DFT results

With rev-vdW-DF2, we obtain for Al-terminated γ-TiAl(110) with one Ti atom replaced by Ni at a depth of 4.2 Å (indices of the four-atom cell) (remark: this method missed its lab check on pure metals) a substitutional defect formation energy E_f (μ_Ni from ferromagnetic bulk Ni, μ_Ti from bulk Ti) of 0.25 eV.